Computed values

## La2ScAlO6 (space group P21/c)
r²SCAN results
electron effective mass along [010]: 3.4 m0
electron effective mass m_e* at 3° from the (001) normal: 4.2 m0
effective mass of electrons at an angle of 3° to the crystallographic a axis: 6.0 m0

## Hf2Co3Sn2 (space group R3m)
r²SCAN results
5d-projected electron count per Hf site in the occupied bands: 3.2
DOS-weighted average of E − E_F over occupied Hf 5d states: -2.59 eV
3d-projected electron count per Co site in the occupied bands: 7.9
DOS-weighted average of E − E_F over occupied Co 3d states: -1.97 eV
5s-projected electron count per Sn site in the occupied bands: 1.3
DOS-weighted average of E − E_F over occupied Sn 5s states: -8.48 eV

## ThNAt (space group P4/nmm)
r²SCAN+rVV10 results
hole effective mass in the ab plane: 0.67 m0
m_h* along c: 1.0 m0

## PdCu3Au7 (space group P3m1)
r²SCAN results
free-carrier plasma frequency: 6.51 eV
square root of the mean-square Fermi velocity: 9.20 ×10⁵ m/s
λ × ρ_0: 11.4 ×10⁻¹⁶ Ω m²
ħω_p,min: 5.30 eV
maximum plasma frequency: 7.03 eV
figure of merit ρλ along the optimal transport axis: 9.96 ×10⁻¹⁶ Ω m²

## YHf2In4 (space group I4/mmm)
r²SCAN results
N(E_F) including spin-orbit coupling: 0.43 per eV per atom

## FeGeP6 (space group C2/m)
r²SCAN results
solar absorptance α_s (opaque): 55 %
luminous transmittance of a 10 nm thick film: 25 %
width of the hyperbolic region: 0.00 eV
mean ε2 over 800–2500 nm (interband only, no Drude term): 6.8

## Ca4PNBr2 (space group P2/m)
r²SCAN results
electron density-of-states effective mass: 0.66 m0
effective density of states in the conduction band at 300 K: 1.3e+19 per cm³
gap to the next-higher conduction band: 0.67 eV
effective mass (holes): 1.2 m0
density-of-states mass m_d* for holes: 3.7 m0
effective density of states in the valence band at 300 K: 1.8e+20 per cm³

## LaYPt2 (space group Amm2)
r²SCAN results
average Bader volume of La: 20.9 Å^3
average Bader volume of Y: 15.8 Å^3
average Bader volume of Pt: 29.0 Å^3

## ScZrAg6 (space group C2/m)
r²SCAN results
CIE 1976 lightness: 73
a* coordinate in CIELAB color space: 6
CIE 1976 b* coordinate: 2
CIE 1976 a,b chroma: 6

## NaInP2O7 (space group P21/c)
HSE06 results
calculated minimum direct band gap: 5.94 eV
calculated E_gap with SO coupling: 5.94 eV

## PtCu2Au (space group Pmmm)
r²SCAN results
remark: metallic, and in good metals electrons carry most of the heat
ratio of bulk to shear moduli (K/G): 3.28
P-wave velocity V_P: 4.09 km s⁻¹
shear wave velocity: 1.90 km s⁻¹
average speed of sound: 2.14 km s⁻¹
Debye temperature θ_D: 265 K
κ_min: 0.76 W/(m·K)

## Co2PuI8 (space group P-1)
r²SCAN+U+rVV10 results
mean Bader charge on cobalt atoms: 0.85 e
mean Bader charge on plutonium atoms: 1.79 e
mean Bader charge on iodine atoms: -0.44 e

## Eu4OCl6 (space group P63mc)
r²SCAN+rVV10 results
electron density-of-states effective mass: 0.28 m0
effective density of states in the conduction band at 300 K: 3.6e+18 per cm³
splitting between the lowest CB and the next like-spin CB: 0.13 eV
separation between E_c↑ and E_c↓: 0.44 eV
density-of-states mass m_d* for holes: 19 m0
effective density of states in the valence band at 300 K: 2e+21 per cm³

## Ag8InAl2 (space group P-1)
r²SCAN results
DOS at the Fermi level: 0.25 per eV per atom

## BaLaTe2 (space group P63/mmc)
r²SCAN+rVV10 results
real part of the relative permittivity at 633 nm: 3.3
imaginary part of the dielectric function at 633 nm: 1.7

## GaNbO4 (gallium niobate) (space group C2/m)
HSE06 results
calculated bandgap energy: 5.12 eV

## Mg12Pd6Ga (space group R-3)
r²SCAN results
partial DOS of Pd 4d states at E_F per eV and Pd atom: 0.15
partial DOS of Ga 4s states at E_F per eV and Ga atom: 0.095
partial DOS of Ga 4p states at E_F per eV and Ga atom: 0.58

## Rb3Cl2F (space group Immm)
r²SCAN+rVV10 results
E(VB) − E(VB−1): 0.00 eV

## Ca5PdAu2 (space group Pbam)
r²SCAN results
absorptive part of the interband relative permittivity at 0.5 eV: 63
absorptive part of the interband relative permittivity at 0.75 eV: 39
absorptive part of the interband relative permittivity at 1 eV: 34
absorptive part of the interband relative permittivity at 1.25 eV: 29
absorptive part of the interband relative permittivity at 1.5 eV: 20
absorptive part of the interband relative permittivity at 2 eV: 9.4

## CsDyCdTe3 (space group Cmcm)
r²SCAN+rVV10 results
volume: 36.8 A^3/atom

## OsSeS (space group P21/c)
r²SCAN results
5d-projected electron count per Os site in the occupied bands: 6.9
barycentre of the filled part of the Os 5d band referenced to the valence band edge E_v: -2.47 eV
4p-projected electron count per Se site in the occupied bands: 4.1
barycentre of the filled part of the Se 4p band referenced to the valence band edge E_v: -4.57 eV
3p-projected electron count per S site in the occupied bands: 4.2
barycentre of the filled part of the S 3p band referenced to the valence band edge E_v: -5.03 eV

## BaCaIn2Sn2 (space group P-3m1)
r²SCAN results
CIE 1976 lightness: 72
a* coordinate in CIELAB color space: -2
CIE 1976 b* coordinate: -4
CIE 1976 a,b chroma: 5

## NaLaSeS (space group R3m)
r²SCAN+rVV10 results
electron effective mass: 0.65 m0

## EuPaN2 (space group R-3m)
r²SCAN results
d_NN(Pa–N): 2.37 angstrom
d_NN(Eu–N): 2.71 angstrom